* sillenite bismuth silicon oxide: MS2 elastic constant C33 129 GPa, elastic constant C44 25.7 GPa, elastic constant C66 25.7 GPa [expt.: C44 = 24.7 GPa]